Simulation summary

| crystal | space group | system | theory | remark | result |
|---|---|---|---|---|---|
| Mo3Co4Sn2 | P-3m1 | +3.38% [1-100]/[0001] shear strain | HISS | - | net magnetic moment 0.86 μB/atom |
| ScPTe | P4/nmm | - | PET-OMAD-S (machine-learned potential) | - | elastic constant C11 85.30 GPa; elastic constant C12 90.33 GPa; elastic constant C13 11.99 GPa; elastic constant C33 39.88 GPa; elastic constant C44 12.83 GPa |
| TaMoN2 | Pmma | - | HSEsol+SOC | - | density of states within about 0.2 eV of the Fermi level 0.331 states/eV per atom |
| NbIrPb | F-43m | - | r2SCAN | doubtful | hole mass (harmonic mean over directions) 0.688 m_e |
| Pt4CuAl3 | Pmmm | at 1.5 GPa | MACE-MPA-0 (machine-learned potential) | - | volume 14.2 Å³/atom |
| Hf4Ga2GeC | P-3m1 | - | r2SCAN | - | volume 17.7 Å³/atom |
| RhPt5 | Cmmm | - | r2SCAN | - | bulk modulus 273 GPa |
| BiVO4 | Cmcm | - | PBEsol | doubtful: two programs disagree under PBEsol | extinction coefficient at 193 nm 1.981 |
| MnRh5Cu2 | I4/mmm | - | PET-OMat-S (machine-learned potential) | - | formation energy -0.03 eV/atom |
| ordered AlZrTe0.5Se0.5 | P4mm | - | PET-OMat-S (machine-learned potential) | - | formation energy -0.35 eV/atom |
| HfZr2S3Se3 | R3 | - | MS1 | - | mean electron effective mass 0.61 m_e |
| YInOTe2 | P4/nmm | - | MACE-MPA-0 (machine-learned potential) | - | lowest optical phonon at the zone centre (negative if imaginary) 18.89 cm⁻¹ |
| MgHgZn4Te6 | P3m1 | - | PET-OMat-S+D3(BJ) (machine-learned potential) | - | elastic constant C44 13.96 GPa; Poisson's ratio (Hill average) 0.328; longitudinal speed of sound in a polycrystal 3.390 km/s; transverse speed of sound in a polycrystal 1.716 km/s; elastic Debye temperature 184.1 K |
| Ga3TeSe2 | C2/m | - | TASK | - | computed smallest direct gap 2.294 eV |
| K2CdCl4 | C2/m | - | HSE06+BSE | - | binding energy of the lowest direct exciton 0.985 eV; energy of the lowest bright exciton 4.425 eV; refractive index at 589 nm with excitons 1.810 |
| Cs3SO4H | P-43m | under uniaxial strain of +2% in the [111] direction | DD-PBE0 | - | computed smallest direct gap 5.780 eV |